First-principles data

Crystal; System; Functional; Remark; Adsorption energy before reaction (negative if bound) [eV]; Reaction energy (from the separated reactants to the separated products) [eV]; Reaction energy (from the separated reactants to the separated products, at the best site found) [eV]; Reaction energy (from the separated reactants to the adsorbed products, before desorption) [eV]; Desorption energy of the gaseous product [eV]
α-cristobalite SiO2(101) surface with 4.9 single silanol groups/nm²; "reaction Ge-O-H* + InMe3 → Ge-O-InMe2* + CH4 (next cycle's ligand exchange; following O-H* + GeCl4 → O-GeCl3* + HCl and then O-GeCl3* + H2O → O-GeCl2(OH)* + HCl and then O-GeCl2(OH)* + H2O → O-GeCl(OH)2* + HCl and then O-GeCl(OH)2* + H2O → O-Ge(OH)3* + HCl; the grafted Ge is bonded to one O of the surface), periodic cell with a 1.63 nm² cross section"; RPBE//r²SCAN+rVV10; not checked against measurements; 0.04; -0.81; -1.16; -0.76; -0.05